{"formula": "tetragonal CaAg2Se4", "sg": "I41/a", "case": "P = 1 GPa", "xc": "r2SCAN meta-GGA", "volume [Å³ per atom]": 24.1}
{"formula": "BTe", "sg": "Fmm2", "xc": "vdW-DF-C09", "volume [Å³ per atom]": 21.1}